otherwise hydrogen-covered silicon (110) face, band of the rock of SiH3 bonded to Si (mixed with the motion of the slab's own bonds; 2 modes per cell) at the reacting site after the step SiH4(g) → SiH3* + H* (at two bonded surface atoms (bare Si and bare Si)), cell area 1.3 nm² by r2SCAN+rVV10 (remark: the product may have lower forms) => intensity-weighted centroid of the harmonic frequencies 531 cm^-1
α-cristobalite SiO2(101) with 4.9 single silanols per nm², band of the C-C stretch of CH2 bonded to C and Si (mixed with the C-C stretch of CH3 bonded to C; skeletal bend at Si bonded to C and three O; the higher in wavenumber of 2 such; one mode per cell) at the reacting site after the step O-H* + Si(nPr)(OMe)3 → O-Si(nPr)(OMe)2* + MeOH, 1.6 nm² cell by DFT (PBEsol) (remark: such values missed their lab check in r2SCAN+rVV10; the product may have lower forms) => harmonic vibrational frequency 1071 cm^-1